Computed values

Ga$_2$InN$_2$As (P3m1)
functional: r2SCAN+D3(BJ)
volume per atom: 16.2 Å³/atom

Na2Li2TiO4 (C2/m)
functional: TASK
remark: doubtful
electron effective mass: 1.91 m_e